When Mg4ZnS2TeSe2 (space group Cm) is calculated with r2SCAN+D4 (remark: doubtful: it includes the strain energy of another functional's geometry), the mixing enthalpy with respect to Imm2 Mg4ZnS2Se3 and Imm2 Mg4ZnS2Te3 is 14.08 meV atom⁻¹.